* ordered PdTe0.5Se1.5 (Pc), neutral Se antisite on the Pd site (next to 4 Se and 2 Te), 24-atom supercell, referenced to the pure elements: GGA-PBEsol formation energy 2.12 eV
* CaMgSc2Zn4 (R-3m), neutral Sc antisite on the Zn site (next to 3 Ca, 1 Mg, 4 Sc and 6 Zn), 32-atom supercell, referenced to the pure elements: LDA (remark: doubtful: it includes the strain energy of another functional's geometry) formation energy 1.05 eV
* YCu3P2 (P-1), neutral P vacancy (5-fold site), 24-atom cell, from the pure elements: GGA-PBEsol formation energy 1.26 eV
* Ge5Si (P2/m), neutral Si self-interstitial, Si-rich environment, 72 atoms per supercell: MACE-MPA-0 (machine-learned potential) formation energy 2.75 eV
* La2IrPt3Ga4 (P-4m2), neutral La monovacancy, 30-atom supercell, referenced to the pure elements: r2SCAN+rVV10 formation energy 4.71 eV
* ordered Sc0.5In0.375Al0.125N (Pm), neutral Al antisite on the In site (site 1 of 3), 32-atom supercell, referenced to the pure elements: r2SCAN+SOC (remark: doubtful: it includes the strain energy of another functional's geometry) formation energy -2.34 eV
* Mg3Hf2TaN6 (C2/m), neutral Hf monovacancy, 36-atom supercell, referenced to the pure elements: SOGGA (remark: doubtful: it includes the strain energy of another functional's geometry) formation energy 6.33 eV
* ordered MoS1.75Te0.25 (P3m1), neutral S monovacancy (site 3 of 7), 36-atom supercell, referenced to the pure elements: LDA (remark: doubtful: it includes the strain energy of another functional's geometry) formation energy 3.73 eV
* ordered TiMnCoGa0.5Al0.5 (P-4m2), neutral Al antisite on the Co site, 32-atom supercell, referenced to the pure elements: SevenNet-l3i5 (machine-learned potential) formation energy 0.61 eV
* Ta3Ni2 (I4/mmm), neutral Ta monovacancy (13-fold site), Ta-rich environment, 25 atoms per supercell: HSE (remark: doubtful: it includes the strain energy of another functional's geometry) formation energy 3.78 eV
* CrIr3 (P63/mmc), neutral Ir monovacancy, Ir-rich environment, 24 atoms per supercell: rVV10 (remark: doubtful: it includes the strain energy of another functional's geometry) formation energy 1.89 eV
* Sc4SeS3 (P63/mmc), neutral Sc vacancy (next to 3 S and 3 Se), 48-atom cell, from the pure elements: r2SCAN+SOC (remark: doubtful: it includes the strain energy of another functional's geometry) formation energy 1.32 eV
* K2IrBr6 (Fm-3m), neutral Br vacancy, 36-atom cell, from the pure elements: r²SCAN formation energy 1.17 eV
* CuZn15 (P-6m2), neutral Zn monovacancy (site 3 of 5), Zn-rich environment, 48 atoms per supercell: HSE (remark: doubtful: it includes the strain energy of another functional's geometry) formation energy 0.05 eV
* B2 RhGa (Pm-3m), neutral Rh-on-Ga antisite, 32-atom cell, Rh-rich: r²SCAN formation energy 0.10 eV
* IrRh2CoO8 (Cmmm), neutral Rh vacancy, 24-atom cell, from the pure elements: LDA (remark: doubtful: it includes the strain energy of another functional's geometry) formation energy 5.20 eV
* Cs2Li3GaO4 (Ibam), neutral Ga antisite on the Li site (site 1 of 2), 40-atom supercell, referenced to the pure elements: r²SCAN formation energy 4.03 eV
* Ag6InGa8 (R-3), neutral Ga monovacancy (9-fold site), 30-atom supercell, referenced to the pure elements: PET-OMAD-S (machine-learned potential) formation energy 0.48 eV
* WPt14Pd (P4/mmm), neutral Pt monovacancy (site 4 of 5), 32-atom supercell, referenced to the pure elements: LDA (remark: doubtful: it includes the strain energy of another functional's geometry) formation energy 1.99 eV
* Cs2PdAuO4 (Amm2), neutral Pd self-interstitial, 32-atom supercell, referenced to the pure elements: PET-OMAD-S (machine-learned potential) formation energy 0.52 eV
* ordered In0.5Al0.5P0.5Sb0.5 (Cm), neutral P monovacancy (site 1 of 4), 32-atom supercell, referenced to the pure elements: SCAN (remark: doubtful: it includes the strain energy of another functional's geometry) formation energy 2.34 eV
* Al2B5N7 (Cm), neutral B monovacancy (site 1 of 3), 42-atom supercell, referenced to the pure elements: r2SCAN+rVV10 (remark: doubtful: it includes the strain energy of another functional's geometry) formation energy 7.47 eV
* ordered In0.5Ga1.5Se2Te (Cm), neutral In self-interstitial, 30-atom supercell, referenced to the pure elements: r²SCAN formation energy 1.73 eV
* Cd5Zn2S6Se (R3m), neutral Zn monovacancy (next to 1 S and 3 Se), 42-atom supercell, referenced to the pure elements: GGA-PBEsol (remark: doubtful) formation energy 3.64 eV